Calculated properties

| Compound | Space group | Method | Result |
|---|---|---|---|
| layered LiVO2 | R-3m | HSE06 | computed energy gap 2.36 eV |
| HF | Cmcm | r²SCAN+rVV10 | ΔE$_{f}$ -1.63 eV atom⁻¹ |